Calculated properties

r²SCAN run on rhombohedral YPt3Al9 (R32) finished: unscreened free-carrier plasma energy ħω_p = 3.35 eV, lowest of the three principal unscreened plasma energies = 2.83 eV, lowest volume plasmon energy E_p = 16.74 eV, solar absorptance α_s (opaque) = 52 %, T_lum (film thickness 10 nm) = 23 %, hyperbolic window width = 0.00 eV
r²SCAN run on monoclinic Pt5P2 (C2/c) finished: unscreened free-carrier plasma energy ħω_p = 3.60 eV, solar absorptance α_s (opaque) = 42 %, T_lum (film thickness 10 nm) = 21 %, mean interband ε″ (800–2500 nm) = 36
r²SCAN run on La3Mg (I4/mmm) finished: unscreened free-carrier plasma energy ħω_p = 3.39 eV, lowest of the three principal unscreened plasma energies = 3.14 eV, lowest volume plasmon energy E_p = 10.02 eV, negative of the ratio of the real to the imaginary part of the permittivity at 633 nm = 0.78, solar absorptance α_s (opaque) = 29 %, T_lum (film thickness 10 nm) = 23 %
r²SCAN run on monoclinic LaPt2Al3 (C2/m) finished: unscreened free-carrier plasma energy ħω_p = 3.70 eV, lowest of the three principal unscreened plasma energies = 2.81 eV, lowest volume plasmon energy E_p = 14.82 eV, negative of the ratio of the real to the imaginary part of the permittivity at 633 nm = 0.55, solar absorptance α_s (opaque) = 38 %, T_lum (film thickness 10 nm) = 37 %
r²SCAN run on orthorhombic Nb12Zn3Al (Pmmm) finished: unscreened free-carrier plasma energy ħω_p = 3.75 eV, lowest of the three principal unscreened plasma energies = 3.60 eV, lowest volume plasmon energy E_p = 18.96 eV, negative of the ratio of the real to the imaginary part of the permittivity at 633 nm = 0.25, solar absorptance α_s (opaque) = 34 %, T_lum (film thickness 10 nm) = 19 %
r²SCAN run on tetragonal CeNi2Si2 (I4/mmm) finished: unscreened free-carrier plasma energy ħω_p = 3.53 eV, lowest of the three principal unscreened plasma energies = 3.31 eV, lowest volume plasmon energy E_p = 16.05 eV, negative of the ratio of the real to the imaginary part of the permittivity at 633 nm = 0.32, solar absorptance α_s (opaque) = 45 %, T_lum (film thickness 10 nm) = 41 %
r²SCAN run on V3Mo3B4 (Amm2) finished: unscreened free-carrier plasma energy ħω_p = 3.97 eV, lowest of the three principal unscreened plasma energies = 3.43 eV, solar absorptance α_s (opaque) = 41 %, T_lum (film thickness 10 nm) = 19 %, hyperbolic window width = 0.00 eV, mean interband ε″ (800–2500 nm) = 45
r²SCAN+rVV10 run on monoclinic KGe2Cl6 (C2/m) finished: unscreened free-carrier plasma energy ħω_p = 3.04 eV, lowest of the three principal unscreened plasma energies = 0.06 eV, lowest volume plasmon energy E_p = 2.85 eV, onset of interband transitions = 4.40 eV, spectral width of the transmission window above the plasmon = 1.56 eV, solar absorptance α_s (opaque) = 66 %
r²SCAN run on cubic Al12Si (Im-3) finished: unscreened free-carrier plasma energy ħω_p = 7.93 eV, lowest volume plasmon energy E_p = 16.05 eV, negative of the ratio of the real to the imaginary part of the permittivity at 633 nm = 2.8, solar absorptance α_s (opaque) = 8 %, T_lum (film thickness 10 nm) = 8 %, mean interband ε″ (800–2500 nm) = 157
r²SCAN run on LaMg7Ag5 (Imm2) finished: unscreened free-carrier plasma energy ħω_p = 3.83 eV, lowest of the three principal unscreened plasma energies = 3.69 eV, lowest volume plasmon energy E_p = 9.38 eV, negative of the ratio of the real to the imaginary part of the permittivity at 633 nm = 1.2, solar absorptance α_s (opaque) = 24 %, T_lum (film thickness 10 nm) = 35 %
r²SCAN run on hexagonal Sr2RuGa3 (P63/mmc) finished: unscreened free-carrier plasma energy ħω_p = 3.09 eV, lowest of the three principal unscreened plasma energies = 3.03 eV, lowest volume plasmon energy E_p = 12.78 eV, solar absorptance α_s (opaque) = 46 %, T_lum (film thickness 10 nm) = 25 %, hyperbolic window width = 0.00 eV
r²SCAN run on tetragonal Pd4Au3Sn (I4/mmm) finished: unscreened free-carrier plasma energy ħω_p = 5.55 eV, lowest of the three principal unscreened plasma energies = 5.30 eV, negative of the ratio of the real to the imaginary part of the permittivity at 633 nm = 0.35, solar absorptance α_s (opaque) = 35 %, T_lum (film thickness 10 nm) = 28 %, hyperbolic window width = 0.00 eV